Calculated properties

Q: What does transition-state theory on PBEsol give for N/Zr(0001) (single adatom) (remark: the same calculation in r2SCAN+rVV10 missed its lab check on barriers; the adatom is metastable, as it's lower once it enters or rearranges the surface)?
A: The single-path hopping rate in the most favorable direction at 25 °C is 2.7 s⁻¹, the single-path hopping rate in the most favorable direction at 100 °C is 960 s⁻¹, the single-path hopping rate in the most favorable direction at 250 °C is 790000 s⁻¹ and the single-path hopping rate in the most favorable direction at 400 °C is 3.3e+07 s⁻¹.